Computed values

According to r²SCAN+rVV10, a ferroelectric Pca2_1 Hf0.5Zr0.5O2(001) film sandwiched between Mo(110) electrodes under short-circuit conditions (single-domain cation-ordered film of 8 cation layers, sharp interfaces, bcc Mo electrodes strained to the film lattice, P relative to cubic fluorite) (remark: not checked against measurements) has a zero-field Pz of the mid-film structure (cubic fluorite reference) of 53.5 μC/cm², a dielectric displacement at the film centre of 52.9 μC/cm², a relative change in out-of-plane lattice spacing from bulk to film center at the same in-plane lattice of 0.0 % and a mean out-of-plane polar cation–anion displacement δz in the bulk crystal of 0.29 Å.